First-principles data

[DFT (r2SCAN)] W-site Mn substitution at the coincidence interface joining tetragonal WSi₂(110) to Si-terminated 3C-SiC(111), solute coverage 1 atom per 0.71 nm², 4:9 coincidence cell, 0.2° rotation, SiC strained -1.7% and -2.5% (remark: not checked against measurements; an idealized interface, with no sites tried inside the SiC; includes a transfer of charge that parted faces wouldn't have): ΔE_seg (substitutional site in bulk WSi₂ → SiC fracture surface, < 0 if bound) = 0.03 eV
[DFT (r2SCAN)] S replacing Si at the (211) twin in C11b-structured WSi₂, 0.85 nm² per solute atom (remark: not checked against measurements): solute segregation energy to the free surface of WSi₂, substitutional bulk reference, no migration to another surface site after cleavage (negative favours segregation) = -3.13 eV